Computed values

With revPBE, we obtain for In2ScGaO6 (R3) (remark: doubtful: it includes the strain energy of another functional's geometry) an E_mix (ref. InScO3 and InGaO3, both R3c) of 2.112 meV per atom.